We ran PBEsol on LaNi2S4 (space group I41/a) (collinear AFM, moments changing sign from one (001) plane to the next) and found that its net magnetic moment is 0.00 μB per atom. We ran PBEsol+SOC on ZrWGe (space group P4/nmm) and found that its theoretical band gap is 0.00 eV. When C6H2B2Cl2Se4 (space group P-1) (P = 2 GPa) is calculated with DD-RSH-CAM, the theoretical band gap is 4.70 eV. When CsKCdPb (space group Ama2) is calculated with TASK, the hole mass (harmonic mean over directions) is 2.203 m_e. When vacancy-ordered double perovskite Cs2TeBr6 (space group Fm-3m) is calculated with PBEsol, the Poisson's ratio (Hill average) is 0.265, the longitudinal speed of sound in a polycrystal is 2.118 km/s, the transverse speed of sound in a polycrystal is 1.197 km/s and the elastic Debye temperature is 120.4 K. When CoOF (space group P41212) (udud magnetic order) is calculated with HSE06 (remark: doubtful), the theoretical band gap is 1.57 eV. We ran r2SCAN on Ba2Zn7Ge (space group P-4m2) and found that its volume is 21.9 Å³ per atom. When MgBe3Se4 (space group P-43m) is calculated with B1WC, the theoretical smallest direct gap is 3.566 eV. When In4Ga2Te3Se3 (space group P3m1) (P = 2 GPa) is calculated with r²SCAN+D3(BJ), the theoretical smallest direct gap is 0.701 eV. We ran r2SCAN on Ni2AgCu2Al5 (space group C2/m) (-2.4% (010) biaxial strain) and found that its longest distance from Ni to its first shell of neighbours is 2.682 Å and its strain normal to the (010) plane is 1.466 %. When 1T'-MoTe2 (P = 1 GPa) is calculated with LDA, the density of states within about 0.4 eV of the Fermi level is 0.393 states/eV per atom. We ran SCAN+rVV10 on Ga3N2P (space group Cmc21) (remark: doubtful: it includes the strain energy of another functional's geometry) and found that its formation energy is -0.46 eV per atom.